| formula | space group | functional | result |
|---|---|---|---|
| orthorhombic Ba₃Zn₂Ge₃ | Cmcm, No. 63 | r²SCAN | imaginary dielectric function ε2 (interband only) at 3 eV 16; imaginary dielectric function ε2 (interband only) at 5 eV 5.9 |
| tetragonal Cs₃TiF₇ | P4/mbm, No. 127 | r²SCAN | cesium 5p occupation number per atom 5.9; band center ε_5p − E_VBM of occupied Cs states -5.71 eV; titanium 3d occupation number per atom 1.8; band center ε_3d − E_VBM of occupied Ti states -4.20 eV; fluorine 2p occupation number per atom 5.6; band center ε_2p − E_VBM of occupied F states -2.80 eV |
| monoclinic Ca₂MnAl₂Si₃O₁₃ | P2₁/m, No. 11 | r2SCAN+U shifted to the HSE06 gap | n(0) 1.81; optical dielectric constant 3.29; 589 nm refractive index 1.86; birefringence Δn at long wavelengths 0.043; birefringence at 589 nm 0.067; E_onset (direct absorption, α = 1/μm) 1.50 eV |
| triclinic Fe₆OF₁₁ | P1, No. 1 | r2SCAN+U | calculated VBM–CBM gap 1.2 eV |